Computed values

Crystal & Case & Method & Remark & Log10 of the rate constant of the reaction from the adsorbed state in s⁻¹ (250 °C) \\
\hline
W (110), bare & reaction Hf(NEtMe)4 → Hf(NEtMe)3* + NEtMe* (Hf(NEtMe)4 = tetrakis(ethylmethylamido)hafnium) at a full inhibitor layer of butanal (bound by butanal → C4H7O* + ½ H2; 4.0 per nm²), less one molecule per cell,, cell footprint 1.48 nm², gas pressure set to 10 Pa & transition-state theory on rev-vdW-DF2//r²SCAN+rVV10 & not checked against measurements; from a constrained structure, not a true saddle; with estimated vibrations & -25.2 \\
amorphous TiO$_{2}$ substrate (OH density 4.1/nm²) after the Ru(tmm)(CO)$_{3}$ precursor chemisorbs on O-H* without ligand loss to give O-Ru(CO)$_{3}$(tmm·H)* & reaction Ru(CO)3(tmm·H)* + H2 → RuH(CO)3* + tmm·H2, cell footprint 1.46 nm², gas pressure set to 10 Pa & transition-state theory on HSE06-D3(BJ)//r²SCAN+rVV10 & not checked against measurements; one patch of a glass that a learned potential made; with estimated vibrations & 0.0 \\